DFT results

The nearest metal to an H on metal at an O vacancy holding one H (charge +1) in a-InGaZnO (In:Ga:Zn = 3:1:1) was studied in HSE06 ΔSCF on r²SCAN geometries (remark: not checked against measurements; a learned potential made the glass; without the cell's charged background, about 0.2 eV higher per unit of positive charge), where its mean Ga 2p core-level binding-energy shift over 4 Ga sites (relative to the Ga mean in the defect-free film) equals 0.18 eV, its Ga 2p CLS (min. of 4 Ga sites, site BE minus average Ga BE in the defect-free film) equals -0.07 eV and its Eb(Ga 2p, highest of 4 Ga sites) − Eb(Ga 2p, defect-free film mean) equals 0.52 eV.